1. SnF3(001) surface (space group Fm-3m, cubic), film 13.0 angstroms in thickness: HSEsol electron affinity χ 4.48 eV
2. K2HgCl4(010) surface (space group C2/m, monoclinic), film 8.3 angstroms in thickness: TASK electron affinity χ 2.55 eV
3. Pb2SeO4F2(001) surface (space group C2/c, monoclinic), film 8.3 angstroms in thickness: TM electron affinity χ 2.35 eV
4. scheelite-type CsTcO4(001) surface, film 13.9 angstroms in thickness: HSE06 electron affinity χ 3.21 eV
5. InGa5N6(100) surface (space group C2, monoclinic), film 9.7 angstroms in thickness: HSE06 electron affinity χ 4.04 eV
6. IrIn2O6(001) surface (space group P42/mnm, tetragonal), film 9.8 angstroms in thickness: HSE06 electron affinity χ 4.34 eV
7. SnZnO2 (space group Pm), (010) surface, 8.5 Å film: vdW-DF2 electron affinity χ 3.63 eV
8. orthorhombic CaTiO3(001) surface (space group Pnma, orthorhombic), film 8.0 angstroms in thickness: HSEsol electron affinity χ 3.46 eV
9. ordered Mg0.5Hg0.5I(11-20) surface (space group R-3m, rhombohedral), film 12.3 angstroms in thickness: PBEsol electron affinity χ 3.57 eV
10. Li2TiO3(010) surface (space group C2/c, monoclinic), film 8.6 angstroms in thickness: HSEsol electron affinity χ 3.78 eV
11. Bi2AsS2(010) surface (space group C2/m, monoclinic), film 8.1 angstroms in thickness: PBEsol electron affinity χ 4.91 eV
12. ordered GaTe0.25Se0.25S0.5, atomically thin sheet: r2SCAN (remark: doubtful) electron affinity χ 3.86 eV
13. Cd2ZnSSe2(11-20) surface (space group P3m1, trigonal), film 4.1 angstroms in thickness: r2SCAN electron affinity χ 3.59 eV
14. SrSn2Te3 (space group Immm), (100) surface, 9.1 Å film: LDA electron affinity χ 3.39 eV
15. Cd2HgS2Se (space group Cmc21), (100) surface, 18.9 Å film: HISS electron affinity χ 4.41 eV
16. InAlNSb(11-20) surface (space group P3m1, trigonal), film 7.8 angstroms in thickness: TM electron affinity χ 4.52 eV